In the lab, TiO2 (P42/mnm) shows a band gap of 3.0 eV (rutile, bulk). According to HSEsol, rutile TiO2 (P42/mnm) has a calculated band-gap energy of 3.36 eV.
According to PBEsol, the gallium aluminum nitride GaAl5N6 (Pm, monoclinic) has a wavenumber of the lowest-lying optical phonon at the Brillouin zone centre (negative if imaginary) of 152.6 cm-1, an average high-frequency dielectric constant of 4.810 and an orientationally averaged refractive index in the long-wavelength limit of 2.193.